First-principles data

* NaAg2SnF8 in P2/m: r2SCAN+rVV10 shifted to the HSE06 gap n_b(589 nm) 0.47, n(589 nm) at 16° from the a axis 1.50, refractive index n for 589 nm light polarised at 23° to the c axis 1.56
* Sr6Ag5Au in Cmmm: DFT-r2SCAN average interband ε₂ between 800 and 2500 nm 3.0
* FeIr₄Ti₅ in P4/mmm, no. 123: DFT-r2SCAN N_3d(E_F) of Ti in states/(eV·Ti atom) 0.99, N_3d(E_F) of Fe in states/(eV·Fe atom) 0.44, N_5d(E_F) of Ir in states/(eV·Ir atom) 0.33
* CuKPuSe₃ in Cmcm, no. 63: r2SCAN+rVV10 ΔE_f -1.35 eV atom⁻¹
* RbK2LiPb4 in Cmcm: r2SCAN shifted to the HSE06 gap+SOC long-wavelength refractive index 3.93, high-frequency dielectric constant 15.4, real refractive index (589 nm) 3.06, optical birefringence (λ → ∞) 0.834, Δn(589 nm) 0.863, direct absorption onset at α = 1 μm⁻¹ 0.63 eV
* Ti3WC4 in I4/mmm: DFT-r2SCAN reflectivity (450 nm) 43 %, reflectivity (550 nm) 38 %, reflectivity (633 nm) 36 %, reflectivity (650 nm) 36 %
* Hf₆NbSn₂ in P6̄2m, no. 189: DFT-r2SCAN modulus of rigidity 51.0 GPa, E-modulus 133 GPa, transverse contraction ratio 0.30, crystallographic density D_x 11.7 g cm⁻³, bulk modulus −V(∂P/∂V) 110 GPa, universal anisotropic index 1.2
* Ni₁₂Sn₃V in P4/mmm, no. 123: DFT-r2SCAN average Bader volume per V atom 9.2 Å^3, average Bader volume per Ni atom 11.7 Å^3, average Bader volume per Sn atom 14.7 Å^3